Calculated properties

## cubic PtGeSe [P213]
r2SCAN results
number of electrons in occupied 4p states per Se atom: 4.4
DOS-weighted average of E − E_VBM over occupied Se 4p states: -3.72 eV

## trigonal CdTlSeCl [P3m1]
r2SCAN+rVV10 shifted to the HSE06 gap results
long-wavelength index of refraction: 2.34
ε_∞: 5.46
index of refraction n for 589 nm light: 2.54
Δn (long-wavelength limit): 0.073
birefringence value (Δn) at λ = 589 nm: 0.117
direct optical absorption onset E_onset at 1 μm⁻¹: 2.45 eV

## orthorhombic AuRu6Nb5 [Immm]
r2SCAN results
atomic volume: 15.7 Å^3/atom

## La2MgIr4Sn3 [P-4m2]
r2SCAN results
bare intraband plasma frequency ħω_p: 3.57 eV
minimum unscreened plasma energy over polarizations: 3.21 eV
position of the lowest plasmon resonance: 14.22 eV
total solar absorptance of an opaque surface: 46 %
luminous transmittance of a 10 nm thick film: 23 %
width of the hyperbolic frequency range: 0.00 eV

## rhombohedral Ga3O3N [R-3m]
r2SCAN results
atomic volume: 10.2 Å^3/atom

## tetragonal MnMgSc2C [P4/mmm]
r2SCAN results
mean Bader atomic volume of scandium: 13.0 Å³
mean Bader atomic volume of magnesium: 19.3 Å³
mean Bader atomic volume of manganese: 23.9 Å³
mean Bader atomic volume of carbon: 16.0 Å³

## α-quartz GeO2
GW (G0W0 from r2SCAN) results
calculated band gap: 6.70 eV
measured: band gap = 6.6 eV (hexagonal, quartz type)

## Cs2CrRhS4 [C2/c]
r2SCAN+rVV10 results
electron effective mass: 10.00 mₑ

## trigonal Bi2PtPd [P-3m1]
r2SCAN results
bare intraband plasma frequency ħω_p: 6.83 eV
minimum unscreened plasma energy over polarizations: 5.99 eV
position of the lowest plasmon resonance: 13.59 eV
plasmonic FOM (−Re ε/Im ε) at 633 nm: 0.86
total solar absorptance of an opaque surface: 28 %
luminous transmittance of a 10 nm thick film: 26 %

## triclinic Fe2TiV3P6O24 [P1]
r2SCAN+U results
hole band mass in a direction inclined at 11° to [001]: 3.3 mₑ
hole effective mass along a direction 22° from [10−1]: 6.5 mₑ
effective hole mass at 7 degrees from the direction perpendicular to the a–c plane: 25 mₑ

## CsMoO2Cl3 [Imma]
r2SCAN+rVV10 shifted to the HSE06 gap results
long-wavelength index of refraction: 1.86
ε_∞: 3.45
index of refraction n for 589 nm light: 1.92
Δn (long-wavelength limit): 0.099
birefringence value (Δn) at λ = 589 nm: 0.116
Abbe number V_d: 17

## triclinic TlSe2F9 [P-1]
r2SCAN+rVV10 results
NN Se–F separation: 1.72 Å
NN Tl–F separation: 2.79 Å

## monoclinic Pd2Mg3La [C2/m]
r2SCAN results
average net Bader charge per La atom: 1.46 e
average net Bader charge per Mg atom: 1.34 e
average net Bader charge per Pd atom: -2.74 e

## CsMgPuSe3 [Cmcm]
r2SCAN+rVV10 results
Mg quadrupolar coupling magnitude: 6.19 MHz
highest-frequency Mg NQR line: 1.82 MHz

## orthorhombic MnCr6V5 [Cmmm]
r2SCAN results
average net Bader charge per V atom: 0.46 e
average net Bader charge per Cr atom: -0.32 e
average net Bader charge per Mn atom: -0.37 e

## monoclinic Ga2RhY2 [C2/m]
r2SCAN results
number of electrons in occupied 4d states per Y atom: 1.9
yttrium 4d band centre (filled states only, Fermi level at zero): -1.93 eV
number of electrons in occupied 4d states per Rh atom: 8.3
rhodium 4d band centre (filled states only, Fermi level at zero): -2.42 eV
number of electrons in occupied 4s states per Ga atom: 1.1
gallium 4s band centre (filled states only, Fermi level at zero): -6.48 eV

## trigonal Zn2PbCs3F9 [P-3m1]
r2SCAN shifted to the HSE06 gap results
long-wavelength index of refraction: 1.65
ε_∞: 2.71
index of refraction n for 589 nm light: 1.66
Δn (long-wavelength limit): 0.002
birefringence value (Δn) at λ = 589 nm: 0.002
Abbe number V_d: 51

## trigonal PaCrSiO6 [P-31c]
r2SCAN+U results
ab-plane effective electron mass: 4.5 mₑ
c-axis electron effective mass: 4.5 mₑ

## La9In4 [I4/m]
r2SCAN results
E_form: -0.44 eV atom⁻¹

## orthorhombic Zn6AgCu5 [Cmmm]
r2SCAN results
bare intraband plasma frequency ħω_p: 9.22 eV
minimum unscreened plasma energy over polarizations: 9.11 eV
position of the lowest plasmon resonance: 11.72 eV
plasmonic FOM (−Re ε/Im ε) at 633 nm: 3.6
total solar absorptance of an opaque surface: 18 %
luminous transmittance of a 10 nm thick film: 42 %

## triclinic Mo4SrBa3O16 [P1]
r2SCAN results
average net Bader charge per Ba atom: 1.69 e
average net Bader charge per Sr atom: 1.71 e
average net Bader charge per Mo atom: 2.73 e
average net Bader charge per O atom: -1.10 e

## monoclinic WFeLiO4Cl [P21/m]
r2SCAN+U results
Néel temperature: 32 K
magnetic ordering temperature in the mean-field approximation: 80 K
asymptotic Curie temperature: -82 K
magnon bandwidth: 11 meV
fastest spin-wave speed: 7.5 km/s
slowest spin-wave velocity v_sw: 0.30 km/s

## monoclinic LaSr2TlS4 [P2/m]
r2SCAN+rVV10 shifted to the HSE06 gap results
real part of the refractive index for E ∥ b at 589 nm: 2.49
index of refraction at 589 nm along a principal axis tilted 36° from a: 2.50
refractive index at 589 nm at 18° to the c axis: 2.56

## MgSO4·H2O [C2/c]
r2SCAN results
C46: 5.3 GPa

## LiYbNb2O6F [I-4m2]
r2SCAN results
number of electrons in occupied 5d states per Yb atom: 0.8
ytterbium 5d band centre (filled states only, Fermi level at zero): -6.38 eV
number of electrons in occupied 4f states per Yb atom: 13.7
ytterbium 4f band centre (filled states only, Fermi level at zero): -0.44 eV
number of electrons in occupied 4d states per Nb atom: 2.6
niobium 4d band centre (filled states only, Fermi level at zero): -6.65 eV

## hexagonal Au2PdMg3Y3 [P-62m]
r2SCAN results
DOS(E_F): 0.81 per eV per atom

## tetragonal Pt3YSb [I4mm]
r2SCAN results
optical reflectivity R at 450 nm: 52 %
optical reflectivity R at 550 nm: 50 %
optical reflectivity R at 633 nm: 54 %
optical reflectivity R at 650 nm: 55 %

## PdGaO2 [P63/mmc]
r2SCAN results
NN Ga–O separation: 1.97 Å
NN Pd–O separation: 2.02 Å

## monoclinic MnCaO2Cl [C2/m]
r2SCAN results
mean local plus induced spin moment per Mn atom: 3.93 μB

## monoclinic VNbTe4 [P2/m]
r2SCAN+rVV10 results
net spin moment: 0.00 μB/atom

## orthorhombic CaLiAs [Pnma]
r2SCAN results
m_e* along b: 0.38 mₑ
c-axis electron effective mass: 0.76 mₑ
electron effective mass along the a axis: 1.3 mₑ

## cubic ZnBa2H6 [Fm-3m]
r2SCAN results
principal EFG component V_zz at the Ba site: 0.00 ×10²¹ V/m²
principal EFG component V_zz at the Zn site: 0.00 ×10²¹ V/m²
principal EFG component V_zz at the H site: 0.17 ×10²¹ V/m²
η_Q(H): 0.00
H quadrupolar coupling magnitude: 0.012 MHz
highest-frequency H NQR line: 0.009 MHz